Simulation summary

Formula & Space group & System & Functional & Remark & Result \\
\hline
Bi$_2$S$_6$O$_{21}$ & P$\bar{1}$ & O vacancy defect (Vac$_{\mathrm{O}}$), Wyckoff site 2i, x = 0.23, y = 0.7, z = 0.03 & DD-RSH-CAM & further charges may be stable & transition level above valence band (-1/-2) 6.72 eV; transition level below conduction band (-1/-2) 1.69 eV \\
V3Sn & Pm-3n & (110) surface, ending in half a plane of V over V and, on the other side, ending in half a plane of V over 2 Sn & r²SCAN & - & mean surface energy 2.12 J/m²; mean tensile surface stress averaged over directions 1.2 N/m \\